First-principles data

ωB97M-V/SMD//B3LYP-D4 run on Ge-Ge bond oxidation of GeH₂(OH)-GeH₃ (germanium cluster model) by peracetic acid with HF in aqueous solution, stepwise oxidation by 1 molar preassociated etchant with 3 added explicit waters (remark: this method missed its lab check; probably too high, as this functional overestimates saddles with a long O-O bond; ωB97M-V's barriers for Ge and SiGe are far above those from measured etch rates) finished: free energy of activation ΔG_act (25 °C, max. rise from reactants or any prior minimum) = 110.2 kJ/mol, per-bond log10 TST rate (rate in s⁻¹) for 1 M preassociated etchant at T = 25 °C = -6.5
harmonic transition-state theory on RPBE//rev-vdW-DF2 run on the reaction CH3CHC* → CH2CHC* + H* on Si-terminated Mo5Si3(110) finished: log10 k_fwd (s⁻¹) at 200 °C = 1.9, log10 k_fwd (s⁻¹) at 300 °C = 3.8, log10 k_fwd (s⁻¹) at 400 °C = 5.2, log10(k_rev/s⁻¹) at 300 °C, per site at unit coverages = 4.7
r2SCAN meta-GGA run on Ga at the Σ7 (321)[-111] symmetric tilt grain boundary in bcc Mo, most stable site, one solute atom per 0.93 nm² finished: shortest Ga-Mo distance from the solute = 2.55 Å, Bader charge on the Ga solute atom = -0.38 e, Voronoi polyhedral volume of the Ga solute atom = 15.4 Å³
r2SCAN meta-GGA run on amorphous In-Ga-Zn oxide (In:Ga:Zn = 2:1:3), O atom (of a hydroxyl; neighbours Zn at 2.03 Å (which has 3 O), Zn at 2.10 Å (3 O), Zn at 2.10 Å (4 O); H at 1.010 Å; 1.01 Å from the defect) at interstitial H (charge -1; as a hydroxyl; nearest metals Zn at 2.5 Å, Ga at 2.7 Å, Zn at 2.7 Å, In at 2.9 Å and In at 2.9 Å) (remark: not checked against measurements; a learned potential made the glass; it may ionize in a larger cell; metals trap two of the electrons, and in HSE06 such forms are almost never as stable as charge +1; includes a lasting rearrangement of the glass; without the cell's charged background, about 0.2 eV higher per unit of positive charge; with the core hole its sign may differ) finished: O 1s binding energy shift without final-state effects, relative to the O average in the defect-free film = 0.42 eV, change in the atom's initial-state O 1s binding energy on introducing the defect = 0.48 eV
HSE06 on r²SCAN+rVV10 geometries run on polar orthorhombic (Pca21) HfO2 with N on 3.12% of the anion sites and compensating vacancies on 1.56% of the O sites, clamped to the polar phase's (111) plane at +2% biaxial strain, in its own lowest orientation, Hf32O61N2 cell (remark: not checked against measurements) finished: film energy relative to the polar orthorhombic phase (Pca2_1) film = 0.0 meV per formula unit
r2SCAN meta-GGA run on Si₀.₅Ge₀.₅(100)-2×1 passivated with one chlorine atom per dimer atom, one impact of a neutral 50 eV Ar atom, perpendicular incidence, path 1.58 Å from Cl lying 1.9 Å above the top and 1.82 Å from Si lying 2.5 Å below the top, slab temperature 0 K, at the time of largest force on the projectile (remark: not checked against measurements; one trajectory, not a mean) finished: potential energy with respect to the substrate at rest and the projectile at infinite separation = 28.07 eV
rev-vdW-DF2 run on amorphous SiO₂ with 4.1 OH/nm², band of the bend of OH bonded to Si (mixed with the motion of the slab's own bonds; Si-O stretch of OH bonded to Si; the 2nd highest in wavenumber of 3 such; one mode per cell) at the reacting site before the step O-H* + SiMe2(NMe2)2 → O-SiMe(NMe2)2* + CH4, cell area 1.5 nm² (remark: such values missed their lab check in r2SCAN+rVV10; one small patch, and a learned potential made the glass; less sure, as it couples to atoms that were held) finished: harmonic normal-mode frequency = 851 cm-1
r2SCAN meta-GGA run on RuSi (space group Pm3̄m), diffusion of interstitial Li (remark: not checked against measurements) finished: barrier to long-range 3D migration = 0.44 eV, transition-state solution energy of Li, highest saddle, vs. elemental bulk Li = 5.57 eV, true interstitial energy above the ground-state configuration on a host lattice site = 0.31 eV, migration barrier for purely interstitial diffusion, without occupying a host lattice site = 0.25 eV
rev-vdW-DF2 run on the reaction Rh(cyclo[CCHCHCHCH])(CH2CHCHCH2)* → Rh(CH2CHCHCH2)* + cyclo[CCHCHCHCH]* on Rh(100) (remark: this method puts whole depositions too far uphill; an adsorbate's ring lies on the surface, and has nearly left its metal) finished: surface reaction energy ΔE, each adsorbate in its own cell = 0.72 eV
r²SCAN+rVV10//rev-vdW-DF2 run on WOI₃(ads) → WI₃(ads) + O(ads) on the W(110) surface (remark: this method puts whole depositions too far uphill; a bond is so stretched that an adsorbate may be little more than its pieces) finished: surface reaction energy ΔE, each adsorbate in its own cell = -0.85 eV
optB86b-vdW on r²SCAN geometries run on TiSi (space group Pnma), dissolved Cu, chemical-potential range limited by precipitation of the pure elements or by vacancies forming spontaneously, without other compounds as competing phases (remark: the same calculation in r2SCAN missed its lab check; this route is in doubt) finished: activation energy for Si-vacancy-mediated diffusion at equilibrium under Ti-rich conditions, referenced to the most stable site = 4.06 eV, equilibrium E_a for Si-vacancy-assisted diffusion from the ground-state site, Si-rich = 5.60 eV
HSE06 hybrid DFT run on 3C-SiC (space group F4̄3m), Si-site Au, 3C, q = -1, S = 1, ~C_3v (remark: the ground state is unsure) finished: total spin-up minus spin-down population of the Au atoms = 0.43 electrons, total spin-up minus spin-down population of the C atoms = 1.38 electrons, total spin-up minus spin-down population of the Si atoms = 0.20 electrons